Calculated properties

Compound & Symmetry & System & Functional & Cubic anharmonic force as a percentage of the harmonic force at classical thermal displacements & Γ_4ph as a percentage of Γ_total for heat-carrying phonons & Coherence contribution to lattice thermal conductivity in percent \\
\hline
Ca2LaInTe4 & P2/m, #10 & at 300 K & r2SCAN+rVV10 & 22 & 13 & 4 \\
Gd2TiO5 & P21/c & at 600 K & r2SCAN meta-GGA & 21 & 15 & 37 \\
LaPS & Pnma & at 600 K & r2SCAN meta-GGA & 24 & 8 & 5 \\
Ni3Cu & Pm-3m, #221 & at 600 K & r2SCAN meta-GGA & 22 & 24 & 3 \\
CsGa3(SeO3)2F6 & P63mc & at 600 K & r2SCAN meta-GGA & 22 & 22 & 33 \\
Zn2Mn3O8 & P63mc & at 600 K & r2SCAN+U & 19 & 8 & 9 \\
FeB & Cmcm, #63 & at 300 K & r2SCAN meta-GGA & 14 & 4 & 0.00 \\
GdY15O24 & C2, #5 & at 600 K & r2SCAN meta-GGA & 20 & 4 & 16 \\
SrBiSbO6 & P-31c, #163 & at 600 K & r2SCAN meta-GGA & 20 & 9 & 9 \\
SnGeSe4 & P-42c & at 600 K & r2SCAN+rVV10 & 25 & 22 & 20 \\
Ruddlesden-Popper Ba2SnO4 & I4/mmm & at 300 K & r2SCAN meta-GGA & 16 & 8 & 4 \\
Fe2WO6 & Pbcn, #60 & at 600 K & r2SCAN+U & 21 & 12 & 34 \\